Computed values

Within HSE06, an O vacancy with added H and F near the interface of orthorhombic Hf0.5Zr0.5O2(100) on amorphous SiO2 (0.3 Å from interface 1, on the orthorhombic Hf0.5Zr0.5O2 side) (remark: one site in one model; not checked against measurements) is found to have a binding energy (positive if bound) relative to a free H atom and a free F atom (charge +2 before and after) of 7.13 eV, a binding energy (positive if bound) relative to a free H atom and a free F atom (charge +1 before and after) of 6.92 eV, a binding energy (positive if bound) relative to a free H atom and a free F atom (charge 0 before and after) of 7.67 eV, a binding energy (positive if bound) relative to a free H atom and a free F atom (charge -1 before and after) of 7.52 eV, a binding energy (positive if bound) relative to a free H atom and a free F atom (charge -2 before and after) of 7.58 eV and a binding energy (positive if bound) relative to a free H atom and a free F atom (Fermi level at the VBM of orthorhombic Hf0.5Zr0.5O2) of 7.13 eV.

an O vacancy with added H and F near the interface of amorphous Al2O3 on amorphous SiO2 (0.6 Å into the amorphous Al2O3 from interface 1) was studied in HSE06 (remark: one site in one model; a lower structure may be missing; includes a wider rearrangement of the stack; not checked against measurements), where its binding energy (positive if bound) relative to a free H atom and a free F atom (charge +2 before and after) equals 8.55 eV and its binding energy (positive if bound) relative to a free H atom and a free F atom (Fermi level at the VBM of amorphous Al2O3) equals 8.55 eV.

a regular Si-Si bond with added H and F near the interface of SiO2 on Si(001) (model 2) (1.9 Å into the Si from interface 1) was studied in HISS (remark: one site in one model; not checked against measurements), where its binding energy (positive if bound) relative to a free H atom and a free F atom (charge 0 before and after) equals 7.28 eV, its binding energy (positive if bound) relative to a free H atom and a free F atom (Fermi level at the VBM of Si) equals 7.28 eV, its binding energy (positive if bound) relative to a free H atom and a free F atom (Fermi level at mid-gap of Si) equals 7.28 eV and its binding energy (positive if bound) relative to a free H atom and a free F atom (Fermi level at the CBM of Si) equals 7.28 eV.